DFT results

KMn2SbO [I4mm] | r2SCAN+rVV10 | calculated band-gap energy 0.00 eV
Rh3Sn [P63/mmc] | GGA-PBE | E_f -0.25 eV/atom
IrSeBr [#148], NSP calculation | r2SCAN+rVV10 | mass per unit volume 8.92 g/cc | E_coh per atom 4.26 eV/atom
LuNiAl [P-62m] | r²SCAN | mass per unit volume 8.49 g/cc | energy relative to competing phases 11 meV atom⁻¹ | E_coh per atom 4.82 eV/atom | total DOS at the Fermi energy 0.66 per eV per atom